{"compound": "rhombohedral Pb2ZrTiO6", "space_group": "R3m, rhombohedral", "system": "Ag-for-Zr substitution, with the pure elements as reservoirs", "method": "r2SCAN with HSE06 band edges", "remark": "not checked against measurements", "formation energy for E_F in the middle of the band gap [eV]": 9.41, "favoured charge state with the Fermi energy at the middle of the band gap [e]": -3}
{"compound": "zinc-blende GaP", "space_group": "F-43m", "system": "Bi on Ga's site, with the pure elements as reservoirs", "method": "rev-vdW-DF2 with HSE06 band edges", "remark": "not checked against measurements", "formation energy for E_F in the middle of the band gap [eV]": 2.94, "favoured charge state with the Fermi energy at the middle of the band gap [e]": 0.00}
{"compound": "Aurivillius-phase SrBi2Ta2O9", "space_group": "Cmc21", "system": "Zn on Bi's site, with the pure elements as reservoirs", "method": "HSE06", "remark": "not checked against measurements", "formation energy for E_F in the middle of the band gap [eV]": 0.69, "favoured charge state with the Fermi energy at the middle of the band gap [e]": -1, "ΔE_f(q = +2) with the Fermi energy at the VBM [eV]": -0.76, "ΔE_f(q = -1) with the Fermi energy at the VBM [eV]": 2.56}
{"compound": "tetragonal GaAlSb2", "space_group": "P-4m2, tetragonal", "system": "interstitial Ta atom, an ordered alloy, with the pure elements as reservoirs", "method": "r2SCAN+rVV10 with HSE06 band edges", "remark": "a lower state may be missing; not checked against measurements", "formation energy for E_F in the middle of the band gap [eV]": 3.20, "favoured charge state with the Fermi energy at the middle of the band gap [e]": 1}